DFT results

compound, functional, remark, result
amorphous Hf61Si39 oxide, r²SCAN+rVV10, a learned potential made the glass; this method failed its lab check; its conductivities tend to be low, thermal conductivity at 600 K from Allen-Feldman theory 0.807 W/mK
amorphous nickel-titanium (59 at.% Ni and 41 at.% Ti), r²SCAN, a learned potential made the glass, gravimetric density 6.999 g/cm³; average number of nearest neighbors per atom 12.28; mean bond distance 2.637 Å; formation energy per atom -0.320 eV per atom
non-crystalline Sc-Ti-Zr-La-O (cation ratio Sc:Ti:Zr:La = 29:27:25:19), r²SCAN+rVV10, a learned potential made the glass, specific mass 4.84 g/cm³
non-crystalline Al-Y-Si-B-O (cation ratio Al:Y:Si:B = 54:24:17:5), r²SCAN+rVV10, a learned potential made the glass; this method failed its lab check; its conductivities tend to be low, thermal conductivity at 600 K from Allen-Feldman theory 1.18 W/mK